First-principles data

Task: estimate the HSE06 result for CrMo2Mn6Si3 (space group C2/m, no. 12).
Answer: atomic volume 11 Å³ per atom